Calculated properties

| formula | space group | case | method | average nearest-neighbor outward relaxation at the defect site [Å] | displacement d_max of the most displaced host atom [Å] |
|---|---|---|---|---|---|
| TaSn₄S₇Se₃ | P3m1 | neutral Sn on the Se site (site 2 of 3), simulation box of 45 atoms | r²SCAN+D3(BJ) | 0.128 | 0.907 |
| SrPdRhGe₂ | P4/nmm | neutral vacancy on the Rh sublattice, simulation box of 30 atoms | DFT-r2SCAN | -0.065 | 0.115 |
| ordered InP₀.₅Sb₀.₅ | Pm | neutral vacancy on the P sublattice (site 1 of 3), simulation box of 24 atoms | DFT-r2SCAN | -0.140 | 0.888 |
| CoPtNi₃ | I4mm | neutral Co on the Ni site (next to 4 Co and 8 Ni), simulation box of 25 atoms | DFT-PBEsol | -0.006 | 0.013 |